Computed values

titanium orthosilicate (TiSiO4) (Cmmm)
functional: GGA-PBE
lowest optical phonon at the zone centre (negative if imaginary): 25.76 cm⁻¹

Bi4PO4Br (C2/m)
functional: SevenNet-0 (machine-learned potential)
lowest optical phonon at the zone centre (negative if imaginary): -35.62 cm⁻¹

Ga2SeS (P-6m2)
functional: DFT-LDA
lowest optical phonon at the zone centre (negative if imaginary): 29.22 cm⁻¹

rock-salt yttrium(III) nitride, uniaxially strained by -1.6% along [110]
functional: GGA-PBE
lowest optical phonon at the zone centre (negative if imaginary): 141.7 cm⁻¹

hcp nickel, (11-20) in-plane biaxial strain of -2.4%, no out-of-plane cell relaxation
functional: ADP (force field)
lowest optical phonon at the zone centre (negative if imaginary): 142.5 cm⁻¹

MgHfAs2 (R-3m)
functional: GGA-PBE
lowest optical phonon at the zone centre (negative if imaginary): 98.61 cm⁻¹

Zr3TiSe8 (P-43m)
functional: DFT-LDA
lowest optical phonon at the zone centre (negative if imaginary): -48.63 cm⁻¹

Ga2AlSbAs2 (P3m1), uniaxially strained by -3% along [11-20]
functional: r²SCAN
lowest optical phonon at the zone centre (negative if imaginary): 48.19 cm⁻¹

Mg3NH3 (Pm-3m)
functional: DFT-LDA
lowest optical phonon at the zone centre (negative if imaginary): 187.2 cm⁻¹

B1 indium mononitride, uniaxially strained by +0.75% along [001]
functional: GGA-PBEsol
lowest optical phonon at the zone centre (negative if imaginary): 247.1 cm⁻¹

SrAl2TiO6 (I-42m)
functional: SevenNet-l3i5 (machine-learned potential)
lowest optical phonon at the zone centre (negative if imaginary): -266.2 cm⁻¹

Sn3HfO8 (R-3)
functional: GGA-PBE
lowest optical phonon at the zone centre (negative if imaginary): -117.6 cm⁻¹

InBiPBr, atomically thin sheet, biaxially strained in plane by +1%
functional: GGA-PBE
lowest optical phonon at the zone centre (negative if imaginary): 51.26 cm⁻¹

sinoite (disilicon dinitride oxide), -2% (010) biaxial strain
functional: r²SCAN
lowest optical phonon at the zone centre (negative if imaginary): 197.8 cm⁻¹

GaAl7P8 (Pm), +2% [010] uniaxial strain, lateral dimensions fixed
functional: r²SCAN
lowest optical phonon at the zone centre (negative if imaginary): 102.3 cm⁻¹
mean electronic relative permittivity: 7.638
long-wavelength refractive index (mean over directions): 2.764

B2PN (P-4m2), -2.4% (001) biaxial strain
functional: GGA-PBEsol
lowest optical phonon at the zone centre (negative if imaginary): 402.5 cm⁻¹